Within GFN1-xTB (tight binding), InGa2N3 (R3, rhombohedral) (+1.2% biaxial strain in the (0001) plane) is found to have an E_strained − E_unstrained of 2.233 meV/atom and an average in-plane stress (tensile positive) of 2.054 GPa. delta-Pd2Al3 (P-3m1, trigonal) (+3% biaxial strain in the (11-20) plane, other dimensions held) was studied in MEAM (force field), where its E_strained − E_unstrained equals 21.11 meV/atom and its average in-plane stress (tensile positive) equals 7.005 GPa. Within PET-OMAD-S+D3(BJ) (machine-learned potential), BaB6 (Pm-3m) (-3.6% biaxial strain in the (110) plane, other dimensions held) is found to have an E_strained − E_unstrained of 35.40 meV/atom and an average in-plane stress (tensile positive) of -15.92 GPa. ordered Ge0.5Si0.5O2 (Cmmm, orthorhombic) (-1% biaxial strain in the (100) plane) was studied in RPBE, where its E_strained − E_unstrained equals 3.666 meV/atom and its average in-plane stress (tensile positive) equals -6.479 GPa. ε-FeSi-type nickel monosilicide (-4.5% uniaxial strain along [111]) was studied in GGA-PBE, where its E_strained − E_unstrained equals 13.45 meV/atom and its uniaxial normal stress (compression negative) equals -7.553 GPa. kesterite-type CZTS (+3.38% shear strain between [100] and [001]) was studied in DFT-LDA, where its E_strained − E_unstrained equals 3.280 meV/atom and its σ_shear equals 1.651 GPa. Within MACE-MPA-0 (machine-learned potential), Ti5C2N3 (R-3m, rhombohedral) (-1% biaxial strain in the (0001) plane) is found to have an E_strained − E_unstrained of 3.716 meV/atom and an average in-plane stress (tensile positive) of -6.178 GPa. Ba3Zr2TiO9 (P4/mmm, tetragonal) (+1% uniaxial strain along [110]) was studied in MACE-MPA-0 (machine-learned potential), where its E_strained − E_unstrained equals 1.014 meV/atom and its uniaxial normal stress (compression negative) equals 2.209 GPa. Within GGA-PBE, Na2TeO3 (Pma2) (+1.5% uniaxial strain along [100]) (remark: doubtful: it includes the strain energy of another functional's geometry) is found to have an E_strained − E_unstrained of -0.419 meV/atom. Within MACE-MPA-0 (machine-learned potential), rhombohedral perovskite BiAlO3 (-1% biaxial strain in the (0001) plane) is found to have an E_strained − E_unstrained of 2.742 meV/atom and an average in-plane stress (tensile positive) of -3.864 GPa. Ti4HfCN4 (R3m, rhombohedral) (-1% uniaxial strain along [11-20]) was studied in PET-MAD-S 1.6 (machine-learned potential), where its E_strained − E_unstrained equals 1.231 meV/atom and its uniaxial normal stress (compression negative) equals -3.880 GPa. Within EAM (force field), Ti2W2Cu (Cm, monoclinic) (+1% uniaxial strain along [010]) (remark: doubtful: it relaxed to a cell whose proportions differ from the given one's by over 8%) is found to have an E_strained − E_unstrained of 0.851 meV/atom and a uniaxial normal stress (compression negative) of 1.732 GPa.